First-principles data

* a free-standing (112) film of 8 cation layers cut from tetragonal (P42/nmc) ZrO2, indexed on a 3.6 × 3.6 × 5.2 Å cell, with 2 H2O taken up on each face per 37 Å² cell: r²SCAN+rVV10 (remark: not checked against measurements; it may have no barrier to the lower form; sensitive to the arrangement of H; only metastable; the k-mesh can miss a band edge) E_vac − E_VBM averaged over both surfaces 6.99 eV, E_vac − E_CBM averaged over both faces 2.24 eV, theoretical bandgap energy (counting any surface states) 4.75 eV
* free-standing (-111) slab of monoclinic (P21/c) Hf₀.₅Zr₀.₅O₂ with 2 cation layers, Hf planes alternating with Zr planes, no capping or adsorbates: r²SCAN+rVV10 (remark: not checked against measurements; the k-mesh can miss a band edge) ionisation potential referenced to the higher of the two faces' vacuum levels 6.80 eV, ionization energy of the surface with the lower vacuum level 6.75 eV, electron affinity (EA) at the higher-vacuum-level face 2.56 eV, electron affinity (EA) on the lower-vacuum-level side 2.50 eV, theoretical bandgap energy (counting any surface states) 4.25 eV
* freestanding HfO₂ membrane with (100) faces and 8 cation layers, derived from the cubic Fm-3m polymorph, clean surface, symmetry-constrained: one-shot HSE06 on r²SCAN+rVV10 orbitals and geometries (remark: this method missed its lab check; keeps its phase only while its symmetry is held; the k-mesh can miss a band edge) ionization energy from the bulk VBM averaged over both surfaces 8.84 eV